Simulation summary

At the r²SCAN+rVV10 level, RbLi2ScBr6 (R-3) shows an average electron effective mass of 7.70 m₀. At the r2SCAN level, Al8Fe4U (I4/mmm, tetragonal) shows a C11 of 270 GPa, a C12 of 42.5 GPa, a C13 of 37.4 GPa, a C33 of 281 GPa, a C44 of 65.8 GPa and a C66 of 78.9 GPa. At the r²SCAN+rVV10 level, ScY2Cs3S6 (C2/m, monoclinic) shows a first-neighbor distance r(Sc–S) of 2.64 Å, a first-neighbor distance r(Y–S) of 2.75 Å and a first-neighbor distance r(Cs–S) of 3.42 Å. At the r2SCAN level, ordered BaIn2Sn1.5Ge0.5 (P-4m2, tetragonal) shows a product of resistivity and electron mean free path along the least favourable axis of 129 ×10⁻¹⁶ Ω m². According to r2SCAN, CuYGe2 (P21/m, monoclinic) has a number of 4d electrons per yttrium atom in filled states of 2.2, an E_F-referenced center of mass of the occupied Y 4d partial DOS of -3.17 eV, a number of 3d electrons per copper atom in filled states of 9.7, an E_F-referenced center of mass of the occupied Cu 3d partial DOS of -3.88 eV, a number of 4s electrons per germanium atom in filled states of 1.4 and an E_F-referenced center of mass of the occupied Ge 4s partial DOS of -9.54 eV. According to r²SCAN+U, Mn3Fe2SbP6O24 (P1, triclinic) has an average Bader volume of Mn of 7.8 Å^3, an average Bader volume of Fe of 11.6 Å^3, an average Bader volume of Sb of 8.7 Å^3, an average Bader volume of P of 2.8 Å^3 and an average Bader volume of O of 15.3 Å^3. According to r2SCAN, CuY3 (Pnma, orthorhombic) has a μ_0M of 0.067 T and a spin polarization at the Fermi level of 5 %. At the r2SCAN level, HfCrGe (P-62m) shows a number of 5d electrons per hafnium atom in filled states of 3.1, an E_F-referenced center of mass of the occupied Hf 5d partial DOS of -2.33 eV, a number of 3d electrons per chromium atom in filled states of 5.1, an E_F-referenced center of mass of the occupied Cr 3d partial DOS of -1.82 eV, a number of 4s electrons per germanium atom in filled states of 1.3 and an E_F-referenced center of mass of the occupied Ge 4s partial DOS of -9.52 eV. According to r2SCAN, SrAu2Zn (Pnma) has an absorption cross section per unit volume of a small sphere in water from 400 to 700 nm of 23 μm²/μm³ and an absorption cross section per unit volume of a small sphere in water from 700 to 1350 nm of 5.7 μm²/μm³. According to r2SCAN, Pt5Sc (P-62m, hexagonal) has an interband imaginary permittivity ε″ at 0.5 eV of 119, an interband imaginary permittivity ε″ at 0.75 eV of 56, an interband imaginary permittivity ε″ at 1 eV of 42, an interband imaginary permittivity ε″ at 1.25 eV of 33, an interband imaginary permittivity ε″ at 1.5 eV of 34 and an interband imaginary permittivity ε″ at 2 eV of 20. According to r2SCAN, ZnWTi2 (P4/mmm, tetragonal) has an electric field gradient V_zz at Ti of 3.94 ×10²¹ V/m², a η of the EFG at Ti of 0.45, a Ti quadrupolar coupling constant C_Q (absolute value) of 23.5 MHz, a Ti NQR frequency ν_NQR (highest line) of 4.93 MHz, an electric field gradient V_zz at W of -22.1 ×10²¹ V/m² and a η of the EFG at W of 0.00. According to HSE06, V3TiO8 (P1, triclinic) has a largest sphere-integrated V moment magnitude of 0.77 μB.